Computed values

crystal & symmetry & case & method & remark & highest optical phonon frequency at Γ [cm-1] \\
\hline
orthorhombic InGaAsSb & Pmm2 & -3% uniaxial strain along [100] & GGA-PBEsol & without LO-TO splitting & 237 \\